Formula & Case & Theory & Remark & Bader charge of that N [e] \\
\hline
low-density amorphous InGaZnO4 (5.53 g/cm³) with one O atom replaced by N & defect charge state 0, first coordination shell of N: 2 Zn at 1.92 and 1.96 Å, 1 In at 2.15 Å & r²SCAN & a learned potential made the glass & -1.13 \\